Simulation summary

SrCaNi5Zn5 (space group Cmm2), -1.5% uniaxial strain along [100] | TPSS | computed bandgap energy 0.00 eV
Mg3CdN2I2 (space group Cmm2), +1.6% uniaxial strain along [010] | GGA-PBEsol | a 7.454 Å | lattice parameter b 7.738 Å | c lattice constant 6.158 Å | ρ 4.368 g/cm3 | mean nearest-neighbor separation 2.273 Å | min. Mg–1NN distance 2.052 Å
FePt3 (space group P4/mmm, tetragonal), uniaxial strain ε = -0.8% along [001] | GGA-PBEsol | a 3.878 Å | c lattice constant 3.795 Å | ρ 18.66 g/cm3 | mean nearest-neighbor separation 2.713 Å | min. Pt–1NN distance 2.713 Å | distance from platinum to the furthest atom in its first coordination sphere 2.742 Å [experimental value: unstrained FePt3 (isoferroplatinum, Pm-3m): density 18.41 g/cm³ (calculated from X-ray cell)]
InTlTe (space group Pnma), on the lattice of AgTlTe | PET-MAD-S 1.6 (machine-learned potential) | lowest ω_opt(Γ) (< 0 if imaginary) -27.72 cm^-1
TaCuCo2 (space group P4/mmm) | r²SCAN | electronic DOS in a window of about ±0.2 eV centered on the Fermi energy 0.163 states/eV per atom | Fermi-surface average of vF 4.420 10⁵ m/s
bulk Janus 3R-MoSSe | optB88-vdW | lowest ω_opt(Γ) (< 0 if imaginary) 199.2 cm^-1
Cd2Mg3Te8Zn3 (space group Cmm2, orthorhombic) | GLLB-SC | hole effective mass (harmonic mean over directions) 0.329 m₀
CdGaS2Cl (space group P2/m) | MACE-MPA-0 (machine-learned potential) (remark: doubtful: the cell is unstable against strain in DFT) | K0 43 GPa